Simulation summary

Within DFT-HSE06, a (11-20)-oriented NiAgF<sub>2</sub> surface (space group R-3m, #166) (7.3 Å thick layer) (remark: doubtful) is found to have an electronic density of states near the Fermi level (within about 0.2 eV) of 0.281 states/eV per atom and a DOS spin polarization near E<sub>F</sub> of -87.22 %.